Calculated properties

Q: What does HSE06 on r2SCAN+rVV10 geometries give for α-In₂Se₃-type Al₂S₂Se QL, atomic order S-Al-Se-Al-S (bottom first) (relaxed from polar initial positions, fourfold metal on the lower side, sixfold on the upper) (remark: not checked against measurements; another form is lower than the polar one)?
A: The out-of-plane 2D polarization (positive upward) is -19.28 pC/m and the electrostatic potential step (vacuum above minus below) is -2.177 V.

Q: What does RPBE//rev-vdW-DF2 give for O₃* → O₂* + O* on Ru(10-15) at a DMPD precoverage of 1.2 nm⁻² (1.69 nm² cell, dmpd: 2,4-dimethylpentadienyl) (remark: no saddle was found on the path)?
A: The energy of the proposed path's top relative to the gas-phase reactant is -3.35 eV.

Q: What does r2SCAN give for C on Si's site at the Si core of the basal 90° Shockley partial in SiC [P63mc] (4H polytype, Burgers vector 1/3⟨1-100⟩, line along ⟨11-20⟩, glide plane (0001), core structure: glide set, with the single-period reconstruction, one defect per 12.3 Å of line) (remark: not checked against measurements)?
A: The transition level above the bulk valence band (+2/+1, at the core) is 0.71 eV and the transition level above the bulk valence band (+1/0, at the core) is 1.21 eV.

Q: What does LC-ωPBE-D3(BJ)/SMD//B3LYP-D4 give for aqueous F⁻-assisted H₂O₂ oxidation of the Si-Si bond of SiH₂(OH)-SiH₃, a cluster model for silicon (microsolvated by 3 additional waters, 1 M etchant with its components preassociated, oxidation via a stepwise route) (remark: this method missed its lab check)?
A: The Gibbs energy of the reactant complex relative to the separated reactants (25 °C) is 12.0 kJ/mol, the Gibbs energy of the first intermediate relative to the separated reactants (adduct, 25 °C) is 42.1 kJ/mol, the Gibbs energy of the second transition state relative to the separated reactants (2 H transfers, 25 °C) is 50.0 kJ/mol, the Gibbs energy of the second intermediate relative to the separated reactants (adduct, 25 °C) is 38.1 kJ/mol, the Gibbs energy of the third transition state relative to the separated reactants (Si-O forms, Si-Si breaks, O-O breaks and H transfer, 25 °C) is 80.5 kJ/mol and the Gibbs energy of the product complex relative to the separated reactants (25 °C) is -511.4 kJ/mol.

Q: What does DD-PBE0 on HSE06 geometries give for C_O-Y_Zr in ordered Hf₀.₅Zr₀.₅O₂ [Pc] (polar orthorhombic phase, Hf and Zr in alternate (001) planes, charge 0, spin 1/2, on the O site with 2 Hf and 1 Zr at a mean 2.11 Å, about C1 symmetry, nucleus: C with 1 O at 1.42 Å, 2 Hf at 2.17 to 2.21 Å, 1 Y at 2.52 Å and 1 Zr at 2.73 Å, part of the defect and with the most spin) (remark: this charge is never the stable one)?
A: The isotropic ¹³C hyperfine coupling a is 42.6 MHz, the axial ¹³C hyperfine coupling b (A∥ = a + 2b) is 59.4 MHz and the net spin on the atom (in its Voronoi cell) is 0.635 electrons.

Q: What does r2SCAN give for tellurium-doped AlAs (F-43m) with a dopant concentration of 6.8×10²⁰ atoms/cm³ (3.12% of the arsenic replaced) (periodically repeated neutral dopants, lattice constants fixed at the undoped r2SCAN values, no SOC) (remark: not checked against measurements)?
A: The Fermi level above the conduction band edge is 0.314 eV.

Q: What does a mean-field microkinetic model on r2SCAN+rVV10//rev-vdW-DF2 (worse than guessing on published processes) give for thermal ALD of Ni on Ni(111) using Ni(dmap)2 followed by H₂O₂ (doses: 10 Pa for 2 s then 100 Pa for 10 s, with 5 s purges, dmap: 1-dimethylamino-2-propoxide) (remark: this model missed its lab check; the model has no sink for the precursor's carbon, so any that stays limits growth; self-limited growth, with solid C favoured)?
A: The net Ni growth per cycle (200 °C) is 0.32 atoms/nm².

Task: estimate the r2SCAN result for a Ga atom (bonded to 4 O; 3.38 Å from the defect) at interstitial H (charge -1; as a hydroxyl; nearest metals Ga at 2.4 Å, In at 2.7 Å, Ga at 3.0 Å, Ga at 3.3 Å and Ga at 3.4 Å) in amorphous In-Ga-Zn-O (In:Ga:Zn = 1:4:1) (remark: such values missed their lab check; a learned potential made the glass; metals trap two of the electrons, and in HSE06 such forms are almost never as stable as charge +1; includes a lasting rearrangement of the glass).
Answer: quadrupole coupling C_Q of ⁷¹Ga 31.4 MHz and field-gradient asymmetry η 0.45

Q: What does r2SCAN+rVV10 on rescaled rev-vdW-DF2 geometries give for subsurface interstitial B under the Al-terminated γ-TiAl(110) surface (indices of the four-atom cell, 1.5 B atoms/nm², most stable site 2.15 to 5 Å deep) (remark: the same calculation in rev-vdW-DF2 missed its lab check on pure metals; the slab may have a lower magnetic state)?
A: The absorption energy (B taken from gaseous BH3 minus 3/2 H2, negative if exothermic) is -0.77 eV and the energy relative to B on the surface is -0.44 eV.

Q: What does HSE06 ΔSCF on r2SCAN+rVV10 geometries give for an N atom (bonded to 2 C and Hf; one of 3 alike) of intact adsorbed Hf(NEt2)4 on amorphous SiO₂ with 4.1 F atoms/nm² (coverage = 0.69/nm2) (remark: its lab check passed, but had no case like this; one small patch, and a learned potential made the glass; the surface is metastable, as it has a lower form)?
A: The core-level N 1s binding energy (from the vacuum level of the adsorbate-free surface, calibrated to one measured line) is 403.24 eV.

Q: What does r2SCAN with HSE06 band edges give for Re on In's site in InAlP2 [P-4m2] (in the growth that favours it most, with chemical potentials relative to the elements of -0.13 eV for Re and -0.1 eV for In) (remark: an unsure finite-size correction; not checked against measurements)?
A: The formation energy with Fermi level at valence band top (charge -3) is 10.06 eV.

Task: estimate the HSE06 result for Sb on La's site in cubic La2O3 [Ia-3] (on the 8a site with 6 O neighbours at a mean 2.45 Å).
Answer: distance from the Sb atom to its nearest neighbour, O (charge +2) 2.05 Å, displacement of the Sb atom from the lattice site (charge +2) 0.00 Å, distance from the Sb atom to its nearest neighbour, O (charge 0) 2.02 Å, displacement of the Sb atom from the lattice site (charge 0) 0.38 Å, distance from the Sb atom to its nearest neighbour, O (charge -2) 2.28 Å and displacement of the Sb atom from the lattice site (charge -2) 0.93 Å